First-principles data

cassiterite (tin dioxide), defect pair of a N-on-O substitution and a Zn-on-Sn substitution, charge +2, C1 symmetry
functional: PBEsol at r2SCAN's lattice
mean N–O distance (defect N to 2 O neighbours): 1.364 Å